1. Y atom inserted into amorphous W64B20N16, inserted into the largest voids, then relaxed, average over sites: RPBE on r2SCAN geometries (remark: not checked against measurements; a learned potential made the glass) incorporation energy with respect to bulk Y -0.44 eV
2. orthorhombic IrSi (iridium monosilicide) [Pnma], Ir-site Nb (Nb_Ir): r2SCAN meta-GGA (remark: not checked against measurements) dissolution energy of Nb with elemental bulk Nb and Ir as reference states 0.85 eV
3. cubic HfC (hafnium carbide) [Fm-3m], C-site Ru (Ru_C), rich limits from the elemental reference phases or the onset of spontaneous vacancy formation, neglecting secondary compound phases: optB86b-vdW on r2SCAN geometries (remark: not checked against measurements) heat of solution of bulk ruthenium at the Hf-rich limit 5.43 eV, heat of solution of bulk ruthenium at the C-rich limit 6.85 eV
4. hexagonal WC (tungsten carbide) [P-6m2], S bound to the W vacancy, vacancy creation plus S insertion beside 2 C, H2S dissociating to supply S and give off H2, removed W at the pure element's chemical potential: r2SCAN+rVV10 on rescaled r2SCAN geometries (remark: not checked against measurements) energy of solution ΔE_sol (ZPE not included) 6.98 eV, E_sol incl. r2SCAN ZPE 6.90 eV
5. cubic Ni3Si (trinickel silicide) [Pm-3m], Ni-site Ir (Ir_Ni): RPBE on r2SCAN geometries (remark: not checked against measurements) dissolution energy of Ir with elemental bulk Ir and Ni as reference states 0.33 eV
6. orthorhombic TiSi (titanium monosilicide) [Pnma], Si-site Cd (Cd_Si), rich limits from the elemental reference phases or the onset of spontaneous vacancy formation, neglecting secondary compound phases: RPBE on r2SCAN geometries (remark: not checked against measurements) heat of solution of bulk cadmium at the Ti-rich limit 1.14 eV, heat of solution of bulk cadmium at the Si-rich limit 2.62 eV
7. cubic HfN (hafnium nitride) [Fm-3m], N-site Ir (Ir_N): PBEsol on r2SCAN geometries (remark: not checked against measurements) defect formation energy of dissolved Ir, chemical potentials set by bulk Ir and N2 6.96 eV
8. extra Sr atom in porous organosilicate dielectric (SiCOH) with 2 CH3 : 3 Si, q = 0, average of the lowest-energy sites of the cells: HSE06 on r2SCAN geometries (remark: not checked against measurements; the glass is a bond-switching model) solution energy relative to a free strontium atom -1.29 eV
9. single Au impurity atom in fluorosilicate glass (FSG) (SiOF) with 7% F, in charge state +1, EF = (E_VBM + E_CBM)/2, averaged over the most favourable site per cell: r2SCAN+rVV10 on r2SCAN geometries (remark: not checked against measurements; the glass is a bond-switching model) incorporation energy with respect to bulk Au 3.08 eV, solution energy relative to a free gold atom -0.74 eV
10. trigonal Ta2N (ditantalum nitride) [P-31m], P bound to the Ta vacancy, P in V_Ta (5 Ta, 1 N nearby), displaced host N, solution energy with vacancy formation, P from PH3, H2 released, μ_Ta = elemental Ta: PBEsol on rescaled r2SCAN geometries (remark: not checked against measurements) energy of solution ΔE_sol (ZPE not included) 2.50 eV, E_sol incl. r2SCAN ZPE 2.34 eV
11. hexagonal Hf (hafnium) [P63/mmc], Nb at a substitutional site (Nb_Hf): r2SCAN meta-GGA (remark: not checked against measurements) heat of solution of Nb from bulk niobium 0.59 eV
12. hexagonal VN (vanadium nitride) [P-6m2], Cl bound to the N vacancy, Cl adjacent to 6 V and 8 N, including the cost of creating the N vacancy, relative to gas-phase Cl2 and pure nitrogen: r2SCAN meta-GGA (remark: not checked against measurements) energy of solution ΔE_sol (ZPE not included) 4.20 eV, dissolution energy including zero-point vibrational energy 4.27 eV
13. tetragonal Ti2CN [I41/amd], N-site Ga (Ga_N), ordered alloy: optB86b-vdW on r2SCAN geometries (remark: not checked against measurements) defect formation energy of dissolved Ga, chemical potentials set by bulk Ga and N2 6.59 eV
14. extra Ni atom in porous organosilicate dielectric (SiCOH) with 2 CH3 : 3 Si, in charge state +1, EF = (E_VBM + E_CBM)/2, averaged over the most favourable site per cell: DD-PBE0 on r2SCAN geometries (remark: not checked against measurements; the glass is a bond-switching model) solution energy relative to a free nickel atom -1.92 eV
15. Nb2N [P-31m], O trapped at a vacancy of N, the lowest of the inequivalent N sites, O next to 6 Nb, including the vacancy's formation, O taken from H2O with release of H2, removed N referred to the pure element: r2SCAN+rVV10 on rescaled r2SCAN geometries (remark: not checked against measurements) energy of solution ΔE_sol (ZPE not included) 1.75 eV, E_sol incl. r2SCAN ZPE 1.53 eV
16. V atom inserted into amorphous Si3N4, in charge state +3, EF = (E_VBM + E_CBM)/2, averaged over the most favourable site per cell: r2SCAN meta-GGA (remark: not checked against measurements; a learned potential made the glass; the guest binds to a flaw of the glass in some cells) incorporation energy with respect to bulk V 2.17 eV, solution energy relative to a free vanadium atom -2.48 eV
17. cubic AlMo3 [Pm-3n], Al-site Sc (Sc_Al): PBEsol on r2SCAN geometries (remark: not checked against measurements) dissolution energy of Sc with elemental bulk Sc and Al as reference states 1.71 eV
18. cubic CoSi2 (cobalt disilicide) [Fm-3m], Si-site Cd (Cd_Si): RPBE on r2SCAN geometries (remark: not checked against measurements) dissolution energy of Cd with elemental bulk Cd and Si as reference states 2.51 eV
19. an extra La atom in amorphous CaMgSi2O6, charge +2, Fermi level at mid-gap, mean over cells' lowest sites: HSE06 on r2SCAN geometries (remark: not checked against measurements; a learned potential made the glass; charge or spin leaves the guest in some cells; an electronic state is unsure) solution energy relative to a free lanthanum atom -6.92 eV
20. Ru2Al3 [I4/mmm], Hf on Al's site, the lowest of the inequivalent sites: PBEsol on r2SCAN geometries (remark: not checked against measurements) dissolution energy of Hf with elemental bulk Hf and Al as reference states -0.36 eV
21. trigonal W2C (ditungsten carbide) [P-31m], O bound to the W vacancy, O coordinated by 3 W and 1 C, vacancy formation energy included, O referenced to O2 gas and removed W to elemental W: r2SCAN+rVV10 on rescaled r2SCAN geometries (remark: not checked against measurements) energy of solution ΔE_sol (ZPE not included) -0.43 eV, E_sol incl. r2SCAN ZPE -0.38 eV
22. hexagonal AlTi2C [P63/mmc], Ti-site Pd (Pd_Ti): optB86b-vdW on r2SCAN geometries (remark: not checked against measurements) dissolution energy of Pd with elemental bulk Pd and Ti as reference states 2.12 eV
23. Sn atom inserted into amorphous HfO2, q = 0, average of the lowest-energy sites of the cells: DD-PBE0 on r2SCAN geometries (remark: not checked against measurements; a learned potential made the glass; the glass settled further in some cells) solution energy relative to a free tin atom -0.35 eV
24. hexagonal Ti3SiC2 (titanium silicon carbide) [P63/mmc], Si-site Mn (Mn_Si): optB86b-vdW on r2SCAN geometries (remark: not checked against measurements) dissolution energy of Mn with elemental bulk Mn and Si as reference states 1.73 eV